Calculated properties

crystal	space group	functional	heat of formation [eV atom⁻¹]
Y2GeSiO7	Cm	PBEsol	-3.02